formula; symmetry; system; method; remark; result
uncovered (111) face of In2O3 in its bixbyite form; -; "C atom (bonded to 3 H and C; C-C 1.52 Å) of intact adsorbed iPrOH, adsorbed at a surface density of 0.56 × 10¹⁴ per cm²"; r²SCAN+rVV10; -; "d(C–H) 1.09 Å; perpendicular height above the outermost heavy atom of the adsorbate-free substrate 2.7 Å"
bare, unpassivated (100) TiN; -; "surface Ti atom (bonded to 5 N, and to Br of the adsorbate; 0.1 Å below the adsorbate-free surface's top heavy atom; one of 3 alike) beside reacted SiBr4 (split into Br3Si (on Ti) and Br (on Ti)), adsorbed at a surface density of 0.86 × 10¹⁴ per cm²"; r²SCAN+rVV10; other products may be lower; "shortest Ti-N bond distance 2.06 Å; maximum Ti–N bond length 2.12 Å; titanium–bromine bond distance to the adsorbate 2.81 Å"
Si36F8O68 model of FSG (SiOF) containing 7 atom % F; -; reaction Si-F + H2S → Si-SH + HF of one molecule with one Si-F bond, one representative site, reacting bond 1.58 Å, attacked Si coordinated by F (1.58 Å) and 3 O (1.60, 1.62, 1.62 Å), leaving F by 1 Si; transition-state theory on r²SCAN+rVV10; "not checked against measurements; the glass is a bond-switching model; no tunnelling or back reaction"; "log10(A/s⁻¹) at 25 °C (ZPE term included in A) 12.2; log10 of the first-order rate constant in s⁻¹ at 400 °C for a molecule adjacent to the bond -5.0; base-10 logarithm of the per-bond reaction rate in s⁻¹ under equilibrium with the gas phase (p = 1 bar, T = 400 °C) -8.3; log10(A/s⁻¹) at 400 °C (ZPE term included in A) 11.6; log10 of the first-order rate constant in s⁻¹ at 900 °C for a molecule adjacent to the bond 1.9; base-10 logarithm of the per-bond reaction rate in s⁻¹ under equilibrium with the gas phase (p = 1 bar, T = 900 °C) -2.4"
ZnSe (F-43m) with Cl on 3.12% of the Se sites (6.9×10²⁰ cm⁻³); -; periodic array of neutral dopants, at the undoped r2SCAN lattice, no spin-orbit coupling; LAK on r²SCAN geometries; "not checked against measurements; the sampled k-points may miss some valleys"; Fermi level position above the CBM (pristine host, same electron density, compensating jellium) 1.074 eV
the aqueous cleavage of the Hf-N bond of Hf(NH2)3-NHHf(NH2)3 (a cluster model of a nitrogen-rich nitride of Hf) by OH⁻; -; 3 further explicit waters, etchant at 1 mol/L, hydrolysis; ωB97M-V/C-PCM//B3LYP-D4; "this method missed its lab check; the metal has fewer neighbors than in many solids, so may react far more easily than its film; the metal may hold too few waters; ωB97M-V's barriers on metals are below measured ones; forms with a further bridge, which can be much lower, were left out"; "Gibbs energy of activation at 25 °C taken as the largest increase from the reactants or any preceding minimum 95.0 kJ mol⁻¹; log10 of the reaction rate per bond in 1/s from the Eyring equation at 25 °C with 1 M etchant -3.9"
amorphous oxide with a metal composition of In:Ga:Zn = 1:4:1; -; "O atom (bonded to 2 In and 1 Ga; to 2 In and 2 Ga without the defect; 2.33 Å from the defect) at an O vacancy (charge +2; the missing O was bonded to 1 In, 2 Ga and 1 Zn; nearest metals Ga at 1.9 Å, Zn at 2.2 Å, In at 2.3 Å, Ga at 2.4 Å and Ga at 3.5 Å)"; LAK on r²SCAN geometries; "such values missed their lab check; a learned potential made the glass; includes a lasting rearrangement of the glass"; C_Q(¹⁷O) 2.98 MHz
bare Ni(111); -; ordered monolayer of the phosphonic acid C12H24F3O3P (R-PO(OH)2 → RPO3H* + ½ H2, R = 12,12,12-trifluorododecyl), 3.85 molecules per nm², 1 per cell; BEEF-vdW on rev-vdW-DF2 geometries; "not checked against measurements; uncertain by about 0.2 μB"; adsorbate-induced shift in the spin moment of the FM slab 0.2 μB per molecule
hydroxylated m-HfO2(-111) slab with 2.3 singly coordinated and 2.3 bridge-bonded OH groups per nm² of surface; -; "N atom (in C10H24N3W; bonded to 2 C and W, and to Hf of the surface) of the adsorbed product of the step O-H* + W(NtBu)2(NMe2)2 → O-W(NtBu)2(NMe2)* + HNMe2, adsorbed at a surface density of 0.76 × 10¹⁴ per cm²"; r²SCAN ΔSCF on r²SCAN+rVV10 geometries; "not checked against measurements; the product may have lower forms"; "N 1s chemical shift referenced to N bonded to 2 C and W in gaseous bis(tert-butylimido)bis(dimethylamido)tungsten 0.08 eV; initial-state part of the N 1s shift (relative to N bonded to 2 C and W in gaseous W(NtBu)2(NMe2)2) 1.07 eV; final-state (screening) part of the N 1s shift (relative to N bonded to 2 C and W in gaseous W(NtBu)2(NMe2)2) -0.99 eV"
reaction Cu(P(CH3)3)Cp(g) + 1/3 (CH3)2NNH2(g) → Cu(s) + CpH(g) + P(CH3)3(g) + 1/3 CH3NCH2(g) + 1/6 N2(g); -; -; RPBE//rev-vdW-DF2; this method missed its lab check, putting depositions too far uphill; "electronic reaction energy ΔE_r -0.30 eV; reaction free energy ΔG(T = 200 °C, p_i = 1 bar for each gas) -1.18 eV; reaction free energy ΔG(T = 300 °C, p_i = 1 bar for each gas) -1.34 eV; reaction free energy ΔG(T = 400 °C, p_i = 1 bar for each gas) -1.49 eV"
Ga DB backed by three N atoms near the interface of SiO2 with the polar faces of Al0.25Ga0.75N; -; 0.6 Å into the Al0.25Ga0.75N from interface 1, the metal face, (0001), of Al0.25Ga0.75N against SiO2, total charge 0, reaction: among the atoms of Ga• + H2S, a step that breaks Ga-O and S-H and forms Al-S, Ga-O and O-H; r2SCAN; "one path at one site in one model; not checked against measurements"; total-energy change from initial to final state -0.15 eV
reaction SiH3CH3* → CH3* + SiH3* on Ni/Si-terminated NiSi(111) precovered with 5.2 CH3 per nm²; -; A = 1.16 nm²; rev-vdW-DF2; "this method missed its lab check on clean surfaces' barriers; the barrier may be too high, as the path starts above the reactants' lowest state; the layer rearranges into a higher form than its reference, and a lower one may exist; the clean surface was searched harder than the layer; it binds differently on the clean surface"; transition-state energy relative to that on the clean surface, both referenced to the gas phase 0.47 eV
pristine (110) face of NiAl; -; ordered monolayer of the carboxylic acid C7HF5O2 (R-COOH → RCOO* + ½ H2, R = pentafluorophenyl), areal density 2.89 nm⁻², 1-molecule supercell; rev-vdW-DF2; "this kind of calculation missed its lab check; such changes were mostly too negative"; Φ_coated − Φ_uncoated -0.31 eV
unsupported 6-cation-layer (111) slab cleaved from ferroelectric o-ZrO2 (Pca21); -; polar axis: c, cell: 1x2 (92 Å²), adsorbates per cell: 2 each of OH⁻ (positive face) and H⁺ (negative face), dopants per cell: 2 Y on Zr sites (middle layers), O vacancies per cell: 1; PBEsol on r²SCAN+rVV10 geometries; "not checked against measurements; sensitive to the arrangement of H; its sign can depend on which middle layer the dopants took"; Δ[E_vac(+P face) − E_vac(−P face)] on doping -0.33 eV
molybdenum monophosphide (MoP); P-6m2; B interstitial (B_i), energetically preferred site, B with 3 P and 6 Mo neighbors, B2H6 as the B source, H2 released; r2SCAN; not checked against measurements; "solution energy E_sol excluding zero-point energy 2.59 eV; dissolution energy including zero-point vibrational energy 2.24 eV"
gaseous GaMe2(vinyl); -; name: dimethyl(vinyl)gallium; binary-encounter-Bethe (BEB) theory on Hartree-Fock orbitals with an ωB97M-V threshold; not checked against measurements; "Maxwell-averaged electron ionisation rate coefficient ⟨σv⟩ at T_e = 2 eV 4.4e-16 m³/s; Maxwell-averaged electron ionisation rate coefficient ⟨σv⟩ at T_e = 3 eV 3.3e-15 m³/s"
titanium trialuminide (Al3Ti); I4/mmm; suspended 0.94 nm diameter [110]-oriented nanowire, D022 prototype, period Al18Ti6 with 24 atoms, 300 K, transport along the nanowire, decomposed by atomic-sphere projection; r2SCAN; "magnetic here, unlike the bulk, perhaps spuriously; another spin state competes"; ballistic conductance projected onto the under-coordinated atoms, normalised to the total 90.0 %
SiO2(101) surface (α-cristobalite) bearing 4.9 OH/nm² as single silanols; -; "reaction O-Sc(C5H5)2* + O3 → O-Sc(C5H5)(C5H5O3)* (oxidant's insertion; following O-H* + ScCp3 → O-Sc(C5H5)2* + CpH; the grafted Sc is bonded to one O and one OH of the surface), surface supercell of 1.63 nm²"; r²SCAN+rVV10; -; Bader net atomic charge on the reacting Sc atom, transition state 1.91 e
Ga on Al's site near the interface of Al2O3 on GaN(0001); -; 4.9 Å into the amorphous Al2O3 from interface 2, the N face, (000-1), of GaN against Al2O3, at a site bonded to 5 O; TASK; "one site in one model; one charge is only metastable; includes a wider rearrangement of the stack; not converged with the cell's size; the same calculation in HSE06 missed its lab check"; "Fermi level position above the GaN VBM where the stable charge state changes between 0 and -2 4.01 eV; Fermi level position above the GaN VBM where the stable charge state changes between -1 and -2 3.16 eV"
ordered Hf0.5Zr0.5O2; Pc; Y–H complex (Y_Zr–H_i), total magnetic moment 1 μB for q = -1 and 0 μB for q = -2, metastable configuration at q = -1; HISS; one charge is never the lowest (negative U); "ΔQ (-1/-2) 5.02 amu^½ Å; largest shift in atomic position between the relaxed -1 and -2 charge states 0.57 Å"
isolated slab of 8 cation layers cleaved from bulk α-Al2O3 (corundum, R-3c) along the (01-12) plane; -; Y-doped, 1 Y for Al per 97 Å² cell, dopants in the topmost cation plane, bare, 2 × 2 lateral supercell, indexing cell 4.8 × 4.8 × 13.0 Å; r²SCAN+rVV10; not checked against measurements; "mean doping-induced bond-vector change in cation layer 1 from the dopant-side face 0.14 Å; mean doping-induced bond-vector change in cation layer 2 from the dopant-side face 0.06 Å; mean doping-induced bond-vector change in cation layer 3 from the dopant-side face 0.02 Å; mean doping-induced bond-vector change in cation layer 4 from the dopant-side face 0.01 Å; mean doping-induced bond-vector change in cation layer 5 from the dopant-side face 0.00 Å; mean doping-induced bond-vector change in cation layer 6 from the dopant-side face 0.00 Å"
zinc-blende GaAs; F-43m; Be on Ga's site next to a vacancy of Ga, net spin 2 μB at charge -2 and 1 μB at charge -3; r2SCAN; "the pair isn't bound at some charges; such values missed their lab check"; "E(q = -2, R_eq of q = -3) − E(q = -2, R_eq of q = -2) 0.08 eV; S (q = -2, from the q = -3 geometry) 5.8; effective phonon energy at charge -2, -2/-3 configuration coordinate 12 meV; E(q = -3, R_eq of q = -2) − E(q = -3, R_eq of q = -3) 0.11 eV; S (q = -3, from the q = -2 geometry) 7.1; effective phonon energy at charge -3, -2/-3 configuration coordinate 14 meV"
bilayer of HfSSe (S-Hf-Se from the bottom) on GaSe sliding from AbbA BcA to AbbA CaB stacking; -; anion positions in capital letters, lowest plane first, strained to remove the lattice mismatch; LDA; not checked against measurements; peak interlayer shear stress (out of AbbA BcA stacking) 382 MPa
amorphous In-Ga-Zn oxide (In:Ga:Zn = 3:1:1); -; "O atom (bonded to 2 In, 1 Ga and 1 Zn; 3.54 Å from the defect) at an O vacancy (charge +2; the missing O was bonded to 2 In and 2 Zn; nearest metals Zn at 2.1 Å, In at 2.2 Å, In at 2.4 Å, Zn at 3.1 Å and In at 3.8 Å)"; HSE06 on r²SCAN geometries; "such values missed their lab check; a learned potential made the glass"; C_Q(¹⁷O) 1.25 MHz
Zr3Al; Pm-3m; randomly placed Al vacancies, 5.8 per 100 lattice sites, or 23% of the Al sites, atoms at rest, averaged over directions; r²SCAN + Kubo-Greenwood on PBEsol geometries; "the extrapolation to zero broadening is over 20% unsure; may be somewhat high, as the method gives the perfect crystal a resistivity too"; "residual resistivity ρ_0 57.3 micro-ohm cm; residual resistivity per unit defect concentration 9.9 μΩ cm per % of sites"
F adsorbed on clean Ru(10-10), coverage 1.1 nm⁻²; -; cell area 0.92 nm²; r²SCAN+rVV10; "from a provisional projection; r2SCAN+rVV10's magnetism here may be an artefact"; "mean F-Ru ICOHP for added F bonded to 2 Ru -2.12 eV; average covalent bond order ICOBI between F and Ru for newly added F bonded to 2 Ru 0.25"
ZrSiO4; I41/amd; vacancy of O, charge +1, spin 1/2, about Cs symmetry, nucleus: Zr with 7 O at 2.03 to 2.27 Å, 3.78 Å from the atom with the most spin; DD-PBE0 on HSE06 geometries; "this charge is never the stable one; the isotropic part is numerically unsure by about 3 MHz; the isotropic part lacks core polarization"; ⁹¹Zr Fermi contact term A_iso -9.52 MHz
germanium (Ge); -; C–vacancy pair (C_Ge–V_Ge), charge-state-specific ground-state geometry; DD-r²SCAN; -; "ΔV_rel (q = -2, E_F = E_V) -31.3 Å^3; V_rel (q = -2, E_F = CBM) -46.8 Å^3; lowest (most negative or least positive) strain derivative of the formation energy among defect orientations, (001) biaxial tension, charge state -2, Fermi level at the valence band maximum 165 meV/%; (dE_f/dε_∥)_max over orientations, (001) biaxial strain, tension positive, q = -2, E_F = E_VBM 233 meV/%; strain derivative of the defect formation energy for uniaxial stress along [110] (tensile strain positive), charge state -2, E_F at the VBM, minimum over defect orientations 49 meV/%; formation energy change per unit tensile strain under [110] uniaxial stress, highest value over orientations, q = -2, E_F at the valence band maximum 180 meV/%"
CH3NC(CH2)NCH3* → CH3NC(CH2)NCH2* + H* step on the (101) face of Al/Cu-terminated θ-CuAl2; -; -; r²SCAN+rVV10//rev-vdW-DF2; not checked against measurements; reaction energy for separately adsorbed reactants and products -0.18 eV
amorphous Ga-Zn oxide (Ga:Zn = 1:5); -; "Zn atom (bonded to 4 O; 2.40 Å from the defect) at interstitial H (charge -1; as a hydroxyl; nearest metals Zn at 2.3 Å, Zn at 2.3 Å, Ga at 2.4 Å, Zn at 2.4 Å and Zn at 2.6 Å)"; r2SCAN; "not checked against measurements; a learned potential made the glass; it may ionize in a larger cell; metals trap two of the electrons, and in HSE06 such forms are almost never as stable as charge +1; without the cell's charged background, about 0.2 eV higher per unit of positive charge; with the core hole its sign may differ"; "initial-state Zn 1s core-level shift (CLS) from the mean Zn binding energy in the defect-free film -0.05 eV; change in the atom's initial-state Zn 1s binding energy on introducing the defect 0.06 eV"
the reaction Ir(MeCp)(chd)* → Ir(chd)* + (MeCp)* on Ir(211) precovered with 5.5 H per nm²; -; 1.82 nm² cell, chd: 1,3-cyclohexadiene; harmonic transition-state theory on RPBE//rev-vdW-DF2; "an adsorbate's ring lies on the surface, and has nearly left its metal; may be too fast, as any rise to the separated fragments isn't counted"; "200 °C forward rate constant, log10(k/s⁻¹) 11.9; 300 °C forward rate constant, log10(k/s⁻¹) 12.2; 400 °C forward rate constant, log10(k/s⁻¹) 12.4"
elemental silicon (Si); -; Au–Cr complex (Au_Si–Cr_i), charge -1, spin 2, about Cs symmetry, nucleus: Si with 4 Si at 2.31 to 2.36 Å, 4.8 Å from the atom with the most spin, mean of 2 alike; HSE06; "sensitive to the k-mesh; the isotropic part lacks core polarization"; "isotropic hyperfine interaction with the ²⁹Si nucleus -7.24 MHz; anisotropic ²⁹Si hyperfine constant b (A∥ = a + 2b) -0.08 MHz"
HCOO adsorbed on Rh(211) precovered with 1.7 acac per nm²; -; 1.78 nm² cell, acac: acetylacetonate; r²SCAN+rVV10//rev-vdW-DF2; "the same calculation in rev-vdW-DF2 missed its lab check on clean surfaces; the slab's lower magnetic state isn't used; the clean surface's cell may differ in width"; change in adsorption energy relative to the clean surface (positive = weaker binding) 0.01 eV